[BEEF-vdW] (001) monoclinic Zr5S2 surface [C2/c], 6.4 Å thick film: calculated electronic band gap = 0.0 eV
[HSE06] YMnSiN [P4/nmm], (100) surface, 5.4 Å film: calculated electronic band gap = 0.0 eV